Computed values

| formula | space group | case | functional | calculated energy gap [eV] |
|---|---|---|---|---|
| Hf2S2SeTe | Cm | at 1 GPa | rev-vdW-DF2 | 0.0 |
| K2MoOCl5 | I4mm | - | revTPSS | 0.9 |
| Ga5Al3Se5S3 | P3m1 | +1.5% uniaxial strain along [1-100] | HSE06+D3 | 1.8 |
| Cd3 Te4 Zn1 | P4̄3m, #215 | - | GW (G0W0 from HSE06) | 2.0 |
| Al2 Ru1 Ti1 | F4̄3m, #216 | - | GW (G0W0 from HSE06) | 0.7 |
| Bi1 Ca1 K1 | P4/nmm, #129 | - | HSE06@PBE | 1.5 |
| In1 La1 Na2 Se4 | P2/m, #10 | keeping the Na₂LaBiSe₄ lattice | WC | 0.4 |
| Mo1 O6 Rb1 Te1 | P3̄1c, #163 | - | r²SCAN | 0.0 |
| F1 P1 S3 | Pc, #7 | (100)-plane biaxial strain: +3.6%, cell clamped out of plane | revPBE0 | 4.2 |
| Al1 Cu2 In1 O4 | P2/m, #10 | ε_biax = +1% in the (100) plane | HSE | 2.1 |
| Cu1 Mg5 Rh1 | P4/mmm, #123 | keeping the Mg₅RhAg lattice | HSE | 0.0 |
| Fe2 Ni5 Pd4 Pt1 | Pm, #6 | ε_biax = +1.5% in the (001) plane | GGA-PBEsol | 0.0 |
| Fe1 Sc2 Si2 | Immm, #71 | - | PBEsol+DMFT | 0.0 |
| Hf1 In2 Rh4 Si1 | P4/mmm, #123 | ε_biax = -2% in the (001) plane | GGA-PBEsol | 0.0 |
| C28H12F4N4O2S2 | P-1 | at 2 GPa | LDA | 0.2 |
| Fe13 Ge3 | Pm3̄m, #221 | +3% uniaxial deformation along [111], cell otherwise fixed | HSE | 0.0 |